Calculated properties

Mg4GeTe3S2 (space group Cm) (on the lattice of Mg4GeSe3S2) was studied in HSE06, where its calculated band gap equals 0.7 eV.